First-principles data

When a wurtzite GaN(0001) thin film sandwiched between MoSi2(110) electrodes under short-circuit conditions (8 cation planes thick, tetragonal MoSi2 strained to fit the film, single domain, planes counted from the interface that the polarization points away from) is calculated with r2SCAN+rVV10 (remark: not checked against measurements; the electrode is strained by up to 5.8%; an electrode reconstructed; an interface reacted), the local density of states at the Fermi energy in cation plane 7 is 0.020 per eV per cation and the local density of states at the Fermi energy in cation plane 8 is 0.054 per eV per cation. We ran r2SCAN+rVV10 on a shorted capacitor of tetragonal (P4mm) PbTiO3 (001) between Pt(001) electrodes (17 cation planes thick, ending in PbO, fcc Pt strained to fit the film, abrupt single-domain model, with La in place of all the outermost cations at its top interface, polarized away from the top interface, planes counted from the interface that the polarization points away from) (remark: not checked against measurements) and found that its local density of states at the Fermi energy in cation plane 7 is 1.8e-05 per eV per cation, its local density of states at the Fermi energy in cation plane 8 is 4.3e-06 per eV per cation, its local density of states at the Fermi energy in cation plane 9 is 5.8e-06 per eV per cation, its local density of states at the Fermi energy in cation plane 10 is 2.7e-06 per eV per cation, its local density of states at the Fermi energy in cation plane 11 is 3.1e-05 per eV per cation and its local density of states at the Fermi energy in cation plane 12 is 4.6e-05 per eV per cation. We ran r2SCAN+rVV10 on a shorted SrRuO3(001)/PbTiO3(001)/SrRuO3(001) MFM stack (tetragonal P4mm ferroelectric, SrO electrode termination) (9 cation planes thick, ending in TiO2, cubic perovskite SrRuO3 strained to fit the film, abrupt single-domain model, polarity named as it started, planes counted from the interface that the polarization points away from) (remark: not checked against measurements; the film lost most of its polarization as it relaxed) and found that its local density of states at the Fermi energy in cation plane 7 is 0.00023 per eV per cation, its local density of states at the Fermi energy in cation plane 8 is 0.0017 per eV per cation and its local density of states at the Fermi energy in cation plane 9 is 0.013 per eV per cation. We ran r2SCAN+rVV10 on a shorted capacitor of wurtzite AlN (0001) between Zr(0001) electrodes (8 cation planes thick, hcp Zr strained to fit the film, single domain, planes counted from the interface that the polarization points away from) (remark: not checked against measurements; an electrode reconstructed; an interface reacted) and found that its local density of states at the Fermi energy in cation plane 7 is 0.0037 per eV per cation and its local density of states at the Fermi energy in cation plane 8 is 0.024 per eV per cation. When a shorted capacitor of wurtzite AlN (0001) between Ir(111) electrodes (8 cation planes thick, fcc Ir strained to fit the film, abrupt single-domain model, planes counted from the interface that the polarization points away from) is calculated with r2SCAN+rVV10 (remark: not checked against measurements), the local density of states at the Fermi energy in cation plane 7 is 0.0055 per eV per cation and the local density of states at the Fermi energy in cation plane 8 is 0.013 per eV per cation. We ran r2SCAN+rVV10 on a shorted capacitor of polar (Pca21) Hf0.5Zr0.5O2 (001) between W(110) electrodes (8 cation planes thick, ordered alloy, bcc W strained to fit the film, abrupt single-domain model, polarization counted from cubic fluorite, with Ti in place of all the outermost cations at its top interface, polarized away from the top interface, planes counted from the interface that the polarization points away from) (remark: not checked against measurements) and found that its local density of states at the Fermi energy in cation plane 7 is 0.0077 per eV per cation and its local density of states at the Fermi energy in cation plane 8 is 0.21 per eV per cation. We ran r2SCAN+rVV10 on a wurtzite AlN(0001) capacitor with short-circuited Al(110) electrodes (8 cation planes thick, fcc Al strained to fit the film, abrupt single-domain model, planes counted from the interface that the polarization points away from) (remark: not checked against measurements) and found that its local density of states at the Fermi energy in cation plane 7 is 0.0058 per eV per cation and its local density of states at the Fermi energy in cation plane 8 is 0.051 per eV per cation. When a short-circuited WN(0001)/Hf0.5Zr0.5O2(001)/WN(0001) capacitor with a polar Pca2_1 film and N-terminated electrodes (8 cation planes thick, ordered alloy, NiAs-type WN strained to fit the film, abrupt single-domain model, polarization counted from cubic fluorite, planes counted from the interface that the polarization points away from) is calculated with r2SCAN+rVV10 (remark: not checked against measurements; the electrode is strained by up to 7.2%; the relaxation didn't fully converge; an electrode reconstructed), the local density of states at the Fermi energy in cation plane 7 is 0.00070 per eV per cation and the local density of states at the Fermi energy in cation plane 8 is 0.017 per eV per cation. We ran r2SCAN+rVV10 on a RhAl(110)/FE-Hf0.5Zr0.5O2(001) (Pca2_1)/RhAl(110) junction at zero bias (short circuit) (8 cation planes thick, ordered alloy, CsCl-type RhAl strained to fit the film, abrupt single-domain model, polarization counted from cubic fluorite, polarized from bottom to top, with one O moved from the film's outermost layer into the electrode at the bottom interface, one per 79 Å², neutral cell, planes counted from the interface that the polarization points away from) (remark: not checked against measurements; an electrode reconstructed) and found that its local density of states at the Fermi energy in cation plane 7 is 0.0037 per eV per cation and its local density of states at the Fermi energy in cation plane 8 is 0.074 per eV per cation. When a short-circuited TaN(111)/Hf0.5Zr0.5O2(001)/TaN(111) capacitor with a polar Pca2_1 film and Ta-terminated electrodes (8 cation planes thick, ordered alloy, rock-salt TaN strained to fit the film, abrupt single-domain model, polarization counted from cubic fluorite, polarized from bottom to top, with one O vacancy in the outermost layer at the bottom interface, one per 79 Å², neutral cell, planes counted from the interface that the polarization points away from) is calculated with r2SCAN+rVV10 (remark: not checked against measurements; an electrode reconstructed), the local density of states at the Fermi energy in cation plane 7 is 0.0089 per eV per cation and the local density of states at the Fermi energy in cation plane 8 is 0.20 per eV per cation. When a shorted capacitor of polar (Pca21) Hf0.5Zr0.5O2 (001) between Mo(110) electrodes (8 cation planes thick, ordered alloy, bcc Mo strained to fit the film, abrupt single-domain model, polarization counted from cubic fluorite, with Ta in place of all the outermost cations and 1/2 O added for each outermost cation at its top interface, polarized away from the top interface, planes counted from the interface that the polarization points away from) is calculated with r2SCAN+rVV10 (remark: not checked against measurements), the local density of states at the Fermi energy in cation plane 7 is 0.0063 per eV per cation and the local density of states at the Fermi energy in cation plane 8 is 0.14 per eV per cation. We ran r2SCAN+rVV10 on a wurtzite Al0.67Sc0.33N(0001) capacitor with short-circuited Al(111) electrodes (8 cation planes thick, ordered alloy with zigzag chains of the rarer cation, fcc Al strained to fit the film, abrupt single-domain model, with 1/3 N removed and 1/3 O added for each outermost cation at its top interface, polarized toward the top interface, planes counted from the interface that the polarization points away from) (remark: not checked against measurements; an electrode reconstructed) and found that its local density of states at the Fermi energy in cation plane 7 is 0.0080 per eV per cation and its local density of states at the Fermi energy in cation plane 8 is 0.11 per eV per cation. When a short-circuited Rh(001)/Hf0.5Zr0.5O2(001)/Rh(001) capacitor with the film in the ferroelectric Pca2_1 phase (8 cation planes thick, ordered alloy, fcc Rh strained to fit the film, abrupt single-domain model, polarization counted from cubic fluorite, planes counted from the interface that the polarization points away from) is calculated with r2SCAN+rVV10 (remark: not checked against measurements; the electrode is strained by up to 6.2%; an electrode reconstructed), the local density of states at the Fermi energy in cation plane 7 is 0.0062 per eV per cation and the local density of states at the Fermi energy in cation plane 8 is 0.097 per eV per cation. When a shorted capacitor of tetragonal (P4mm) BaTiO3 (001) between RuO2-ended SrRuO3(001) electrodes (17 cation planes thick, ending in BaO, cubic perovskite SrRuO3 strained to fit the film, abrupt single-domain model, with Sr in place of all the outermost cations at its top interface, polarized toward the top interface, planes counted from the interface that the polarization points away from) is calculated with r2SCAN+rVV10 (remark: not checked against measurements), the local density of states at the Fermi energy in cation plane 7 is 9.4e-07 per eV per cation, the local density of states at the Fermi energy in cation plane 8 is 1.5e-06 per eV per cation, the local density of states at the Fermi energy in cation plane 9 is 1.6e-07 per eV per cation, the local density of states at the Fermi energy in cation plane 10 is 1.7e-05 per eV per cation, the local density of states at the Fermi energy in cation plane 11 is 1.7e-06 per eV per cation and the local density of states at the Fermi energy in cation plane 12 is 0.00028 per eV per cation. When a shorted TiN/BaTiO3/TiN ferroelectric capacitor (tetragonal P4mm film, all layers (001)-oriented) (17 cation planes thick, ending in TiO2, rock-salt TiN strained to fit the film, abrupt single-domain model, planes counted from the interface that the polarization points away from) is calculated with r2SCAN+rVV10 (remark: not checked against measurements; the electrode is strained by up to 6.1%), the local density of states at the Fermi energy in cation plane 7 is 0.10 per eV per cation, the local density of states at the Fermi energy in cation plane 8 is 0.0016 per eV per cation, the local density of states at the Fermi energy in cation plane 9 is 0.15 per eV per cation, the local density of states at the Fermi energy in cation plane 10 is 0.0028 per eV per cation, the local density of states at the Fermi energy in cation plane 11 is 0.28 per eV per cation and the local density of states at the Fermi energy in cation plane 12 is 0.0048 per eV per cation. When a shorted capacitor of wurtzite Al0.67Sc0.33N (0001) between Hf(0001) electrodes (8 cation planes thick, ordered alloy with zigzag chains of the rarer cation, hcp Hf strained to fit the film, single domain, planes counted from the interface that the polarization points away from) is calculated with r2SCAN+rVV10 (remark: not checked against measurements; an interface reacted), the local density of states at the Fermi energy in cation plane 7 is 0.017 per eV per cation and the local density of states at the Fermi energy in cation plane 8 is 0.095 per eV per cation. When a zero-bias junction of w-Al0.67Sc0.33N(0001) with Ru-terminated RuAl(001) on both sides (8 cation planes thick, ordered alloy with zigzag chains of the rarer cation, CsCl-type RuAl strained to fit the film, abrupt single-domain model, planes counted from the interface that the polarization points away from) is calculated with r2SCAN+rVV10 (remark: not checked against measurements; the electrode is strained by up to 5.5%), the local density of states at the Fermi energy in cation plane 7 is 0.0083 per eV per cation and the local density of states at the Fermi energy in cation plane 8 is 0.034 per eV per cation. When a shorted capacitor of wurtzite Al0.67Sc0.33N (0001) between Ti-ended TiN(111) electrodes (8 cation planes thick, ordered alloy with zigzag chains of the rarer cation, rock-salt TiN strained to fit the film, abrupt single-domain model, planes counted from the interface that the polarization points away from) is calculated with r2SCAN+rVV10 (remark: not checked against measurements; the electrode is strained by up to 5.6%), the local density of states at the Fermi energy in cation plane 7 is 0.0066 per eV per cation and the local density of states at the Fermi energy in cation plane 8 is 0.021 per eV per cation. When a shorted capacitor of tetragonal (P4mm) BaTiO3 (001) between TiC(001) electrodes (17 cation planes thick, ending in BaO, rock-salt TiC strained to fit the film, abrupt single-domain model, planes counted from the interface that the polarization points away from) is calculated with r2SCAN+rVV10 (remark: not checked against measurements; the electrode is strained by up to 8.2%), the local density of states at the Fermi energy in cation plane 7 is 0.00073 per eV per cation, the local density of states at the Fermi energy in cation plane 8 is 0.038 per eV per cation, the local density of states at the Fermi energy in cation plane 9 is 0.00038 per eV per cation, the local density of states at the Fermi energy in cation plane 10 is 0.020 per eV per cation, the local density of states at the Fermi energy in cation plane 11 is 0.00019 per eV per cation and the local density of states at the Fermi energy in cation plane 12 is 0.0090 per eV per cation. We ran r2SCAN+rVV10 on a shorted capacitor of wurtzite GaN (0001) between Al(111) electrodes (8 cation planes thick, fcc Al strained to fit the film, single domain, planes counted from the interface that the polarization points away from) (remark: not checked against measurements; an electrode reconstructed; an interface reacted) and found that its local density of states at the Fermi energy in cation plane 7 is 0.011 per eV per cation and its local density of states at the Fermi energy in cation plane 8 is 0.064 per eV per cation. When a shorted capacitor of tetragonal (P4mm) PbTiO3 (001) between TiN(001) electrodes (17 cation planes thick, ending in TiO2, rock-salt TiN strained to fit the film, abrupt single-domain model, planes counted from the interface that the polarization points away from) is calculated with r2SCAN+rVV10 (remark: not checked against measurements; the electrode is strained by up to 8.1%), the local density of states at the Fermi energy in cation plane 7 is 0.25 per eV per cation, the local density of states at the Fermi energy in cation plane 8 is 0.0035 per eV per cation, the local density of states at the Fermi energy in cation plane 9 is 0.34 per eV per cation, the local density of states at the Fermi energy in cation plane 10 is 0.0049 per eV per cation, the local density of states at the Fermi energy in cation plane 11 is 0.50 per eV per cation and the local density of states at the Fermi energy in cation plane 12 is 0.0060 per eV per cation. When a zero-bias junction of w-Zn0.67Mg0.33O(0001) with Ti-terminated TiN(111) on both sides (8 cation planes thick, ordered alloy with zigzag chains of the rarer cation, rock-salt TiN strained to fit the film, single domain, planes counted from the interface that the polarization points away from) is calculated with r2SCAN+rVV10 (remark: not checked against measurements; the electrode is strained by up to 6.1%; an interface reacted), the local density of states at the Fermi energy in cation plane 7 is 0.025 per eV per cation and the local density of states at the Fermi energy in cation plane 8 is 0.061 per eV per cation. We ran r2SCAN+rVV10 on a shorted capacitor of wurtzite AlN (0001) between Mo(110) electrodes (8 cation planes thick, bcc Mo strained to fit the film, abrupt single-domain model, polarized from bottom to top, with one N moved from the film's outermost layer into the electrode at the top interface, one per 42 Å², neutral cell, planes counted from the interface that the polarization points away from) (remark: not checked against measurements) and found that its local density of states at the Fermi energy in cation plane 7 is 0.0060 per eV per cation and its local density of states at the Fermi energy in cation plane 8 is 0.034 per eV per cation. When a shorted VN/BaTiO3/VN ferroelectric capacitor (tetragonal P4mm film, all layers (001)-oriented) (17 cation planes thick, ending in TiO2, rock-salt VN strained to fit the film, abrupt single-domain model, planes counted from the interface that the polarization points away from) is calculated with r2SCAN+rVV10 (remark: not checked against measurements), the local density of states at the Fermi energy in cation plane 7 is 0.10 per eV per cation, the local density of states at the Fermi energy in cation plane 8 is 0.0015 per eV per cation, the local density of states at the Fermi energy in cation plane 9 is 0.12 per eV per cation, the local density of states at the Fermi energy in cation plane 10 is 0.0019 per eV per cation, the local density of states at the Fermi energy in cation plane 11 is 0.18 per eV per cation and the local density of states at the Fermi energy in cation plane 12 is 0.0028 per eV per cation.